First-principles data

With r2SCAN+U+rVV10, we obtain for TiUCl6 (#12) an electrons per atom (filled shells, U 6d) of 2.0, an electrons per atom (filled shells, U 5f) of 2.9, a band centre from the valence band top (filled shells, U 5f) of -0.96 eV, an electrons per atom (filled shells, Ti 3d) of 2.5, a band centre from the valence band top (filled shells, Ti 3d) of -1.98 eV and an electrons per atom (filled shells, Cl 3p) of 5.4.

With r2SCAN+rVV10, we obtain for NaLi2IBr2 (Cmc21) an energy above hull of 42 meV/atom, a cohesive energy of 3.07 eV/atom, a density of 3.08 g/cm³ and a formation energy with spin-orbit coupling of -1.599 eV/atom.